Ti7C6 (R-3, no. 148) / GGA-PBEsol / bulk modulus K 224 GPa
CuTcO4 (P-1, no. 2) / r²SCAN / bulk modulus K 116 GPa